Simulation summary

Compound  Symmetry  Theory  ε_misfit on Ge(001) (best match with symmetry retained) [%]  Minimum matching area on Ge(001) within 2% lattice mismatch [Å²]  ε_misfit for the best simple lattice match to Ge(001) without symmetry breaking [%]  Epitaxial strain on Ge(001) (best simple match) [%]
aluminum fluoride (AlF₃)  P4/nmm, No. 129  r²SCAN  21.3  209  21.3  21.1